formula & symmetry & theory & result \\
\hline
rhombohedral lead sesquioxide & R-3c & r2SCAN meta-GGA & effective mass of holes in the a–b plane 2.1 mₑ; mh* (∥ c) 1.1 mₑ \\
monoclinic Cu2F6NiRb2 & C2/m & r²SCAN+U & hole effective mass mh* at 2° from [001] 2.5 mₑ; hole mass along the b-axis 11 mₑ; effective mass of holes at 2° to the bc-plane normal 28 mₑ \\
CsAgF2 & Cmcm & r2SCAN meta-GGA & mh* (∥ c) 1.0 mₑ; hole effective mass along the a axis 6.8 mₑ \\
Cs2HgBrCl3 & Immm & r²SCAN+rVV10 & hole mass along the b-axis 0.31 mₑ; hole effective mass along the a axis 0.41 mₑ \\
orthorhombic BeCl2H12N4 & Pna2_1 & r²SCAN+rVV10 & mh* (∥ c) 7.7 mₑ; hole mass along the b-axis 45 mₑ \\
triclinic C10H3Br2Cl2IN2 & P1 & r²SCAN+rVV10 & mh* (2° from a) 8.7 mₑ; effective mass of holes at 6° to the ac-plane normal 15 mₑ \\
trigonal manganese ferrocyanide & P-31m & r2SCAN meta-GGA & effective mass of holes in the a–b plane 4.7 mₑ; mh* (∥ c) 1.9 mₑ \\
monoclinic C8H5BrN4 & P2_1/c & r²SCAN+rVV10 & [10−1] hole mass 1.0 mₑ; hole mass along the b-axis 8.1 mₑ \\
orthorhombic BLi2S4Sb & Pmn2_1 & r2SCAN meta-GGA & hole effective mass along the a axis 0.12 mₑ; hole mass along the b-axis 2.2 mₑ; mh* (∥ c) 10 mₑ \\
triclinic NaO8Ti4 & P-1 & r²SCAN+U & effective mass of holes at 6° to the b-axis 3.7 mₑ; hole effective mass mh* at 5° from [001] 7.4 mₑ \\
C4H4N8 & P21/c & r²SCAN+rVV10 & effective mass of holes at 8° to the bc-plane normal 2.2 mₑ; hole mass along the b-axis 5.9 mₑ; hole effective mass mh* at 8° from [001] 6.5 mₑ \\
monoclinic C15H23NO & C2 & r²SCAN+rVV10 & hole mass along the b-axis 3.3 mₑ; mh* (2° from a) 38 mₑ \\